- CoPd₅Sb₃ (space group Amm2), (010) surface, NSP calculation: r²SCAN work function φ 4.70 eV
- GaGe₂ (space group P-3m1): r²SCAN cell volume per atom 22.1 Å^3/atom
- BiCu₃O₄ (space group P2/m): r²SCAN+rVV10 magnetization M 0.00 μB per atom
- Co4Sn5 (space group C2/m): r²SCAN cell volume per atom 24.6 Å^3/atom
- NiIr₂O₅ (space group Cm): r²SCAN+U max. atomic moment 1.64 Bohr magnetons, saturation magnetisation μ_0M_s 0.04 T, modulus of the electron spin polarization P(E_F) 2 %, energy of the lowest non-ferromagnetic order relative to the ferromagnetic state -82 meV per magnetic atom
- Sc₂V₆Ru₁₆ZnGe₃Sb₄ (space group R-3m): r²SCAN formation enthalpy -0.40 eV per atom
- marcasite MnSb₂: GGA-PBEsol magnetization M 0.00 μB per atom
- Ca₃SnO₄ (space group P2₁/m): r²SCAN formation enthalpy -2.73 eV per atom
- B₂O₃-II: diffusion Monte Carlo on cohesion (with LDA's fixed nodes, against r²SCAN) change in cohesive energy on going from DFT to diffusion QMC 0.00 eV per atom
- BaSrVWO₆ (space group R-3): r²SCANh max. atomic moment 1.80 Bohr magnetons, saturation magnetisation μ_0M_s 0.00 T, energy of the lowest non-ferromagnetic order relative to the ferromagnetic state -147 meV per magnetic atom
- Au₂RuO₃ (space group C2/m): r²SCAN formation enthalpy -0.39 eV per atom
- CaTi5Ag (space group P6/mmm): r²SCAN formation enthalpy 0.21 eV per atom
- KV₃Te₃ (space group P-1): r²SCAN+rVV10 magnetization M 0.00 μB per atom
- TiGeSi (space group Cmcm): r²SCAN cell volume per atom 15.2 Å^3/atom
- Li₃MnAl₃O₇ (space group R-3m): r²SCAN+U G-modulus 94 GPa, modulus of elasticity 233 GPa
- Ca₃Zn₂S₅ (space group Pnma), (001) surface: r²SCAN E_surf 1.10 J/m²
- WMn5Al6Si6 (space group P4mm): r²SCAN density 5.89 g/cm³, decomposition energy ΔE_d (compound minus competing phases) 34 meV/atom, atomization energy per atom 4.37 eV per atom, DOS at the Fermi level 0.10 per eV per atom
- MoSi (space group P2₁3), (100) surface: r²SCAN E_surf 2.29 J/m²
- Mg₄Si₂O₇(OH)₂·H₂O (space group Imm2), (101) surface: r²SCAN+rVV10 E_surf 0.86 J/m²
- CeMnNi₄ (space group F-43m): r²SCAN incompressibility 146 GPa
- NaTaWN₄ (space group P4/nmm): r²SCAN density 8.02 g/cm³, decomposition energy ΔE_d (compound minus competing phases) 215 meV/atom, atomization energy per atom 5.79 eV per atom, DOS at the Fermi level 0.12 per eV per atom
- Ca₂OClF (space group I-4m2), start: r²SCAN: GW (G0W0@r²SCAN) calculated E_g 5.31 eV
- CoZn₂Si (space group P1): r²SCAN cell volume per atom 12.4 Å^3/atom
- Mn6GaGe (space group I-4m2): GGA-PBEsol incompressibility 163 GPa
- Ir₅Bi (space group P2₁/m): r²SCAN cell volume per atom 17.3 Å^3/atom
- ZnBe₂S₃ (space group I4/mmm): r²SCAN+rVV10 formation enthalpy -0.89 eV per atom
- NaSmS₂ (space group R-3m): r²SCAN density 4.16 g/cm³, decomposition energy ΔE_d (compound minus competing phases) -112 meV/atom
- SrAg2F4 (space group I4/mmm): r²SCAN density 6.16 g/cm³, decomposition energy ΔE_d (compound minus competing phases) 20 meV/atom, atomization energy per atom 4.03 eV per atom
- In5Si2 (space group P21/m): r²SCAN formation enthalpy 0.01 eV per atom
- Pt₃S₂ (space group R32): r²SCAN+rVV10 density 12.78 g/cm³, decomposition energy ΔE_d (compound minus competing phases) 379 meV/atom, atomization energy per atom 4.94 eV per atom, DOS at the Fermi level 0.38 per eV per atom
- VAu₄ (space group I4/m), (121) surface: r²SCAN work function φ 4.81 eV
- MnScTiO₅ (space group P-1): r²SCAN+U density 4.22 g/cm³, decomposition energy ΔE_d (compound minus competing phases) 44 meV/atom